Crystal, System, Functional, Remark, Result
hydroxylated monoclinic HfO2(-111) slab with a terminal OH density of 2.3 nm⁻² and a bridging OH density of 2.3 nm⁻², "reaction [C6H5N]H* + Ru(EtCp)2 → [C6H5N]Ru(EtCp)* + EtCpH (Ru(EtCp)2 = bis(ethylcyclopentadienyl)ruthenium) at a full inhibitor layer of aniline (bound by aniline + OH* → C6H6N* + H2O; 4.6 per nm²), lateral cell area: 1.31 nm²", ωB97M-V//r2SCAN+rVV10, "not checked against measurements; from a constrained structure, not a true saddle", ETS − E(separated reactants) 10.16 eV; reaction barrier from the adsorbed state 10.90 eV
bare TiN(100), "reaction [C6H5S]* + Mo(CO)6 → [C6H5S]Mo(CO)5* + CO at a full inhibitor layer of benzenethiol (bound by PhSH → C6H5S* + ½ H2; 2.8 per nm²), less one molecule per cell,, 1.78 nm² cell", r2SCAN+rVV10, not checked against measurements, "ETS − E(separated reactants) 0.32 eV; final-state energy with products adsorbed, relative to reactants at infinite separation -0.03 eV; reaction energy from the separated reactants to the separated products -0.11 eV"
"Ru (0001), bare", "reaction [C2H3O2]* + Ru(acac)3 → acac* + [C2H3O2]Ru(acac)2* (Ru(acac)3 = tris(acetylacetonato)ruthenium) at a full inhibitor layer of acetic acid (bound by AcOH → C2H3O2* + ½ H2; 7.6 per nm²), less one molecule per cell,, lateral cell area: 1.57 nm²", optB88-vdW//r2SCAN+rVV10, "not checked against measurements; from a constrained structure, not a true saddle; its electronic state is in doubt", ETS − E(separated reactants) 4.57 eV; reaction barrier from the adsorbed state 5.95 eV
"OH-terminated α-cristobalite SiO2(101) (single silanols, 4.9 OH/nm²)", "reaction O-H* + Ru(tmm)(CO)3 → O-Ru(CO)3(tmm·H)* (Ru(tmm)(CO)3 = tricarbonyl(trimethylenemethane)ruthenium) at a full inhibitor layer of (dimethylamino)trimethylsilane (bound by SiMe3(NMe2) + H* → SiC3H9* + C2H7N; 2.5 per nm²), less one molecule per cell,, lateral cell area: 1.63 nm²", rev-vdW-DF2//r2SCAN+rVV10, not checked against measurements, "ETS − E(separated reactants) 0.57 eV; reaction barrier from the adsorbed state 1.20 eV; ETS(inhibited) − ETS(uninhibited), each at its best site -0.03 eV; final-state energy with products adsorbed, relative to reactants at infinite separation -0.43 eV"